BaTiO$_3$–BaSnO$_3$ perovskite superlattice with (001) orientation, 2:2 layering, zero stress, Amm2
functional: r2SCAN+rVV10
remark: not checked against measurements
effective coordination number (ECN) of titanium: 4.7
maximum Ti displacement from the ideal position: 0.21 Å
average length of the bonds to tin: 2.055 Å
shortest nearest-neighbour bond length at Sn sites: 2.045 Å
effective coordination number (ECN) of tin: 6
maximum Sn displacement from the ideal position: 0.07 Å